Calculated properties

When a Ca–Fe defect pair (Ca_Ga–Fe_Ga) in wurtzite gallium(III) nitride (net charge +1, electron spin 5/2, roughly Cs local symmetry) is calculated with DD-PBE0 on HSE06 geometries (remark: the ground state is unsure), the net spin on all the Ca atoms is 0.04 electrons, the net spin on all the Fe atoms is 3.52 electrons, the net spin on all the Ga atoms is 0.10 electrons and the net spin on all the N atoms is 1.34 electrons.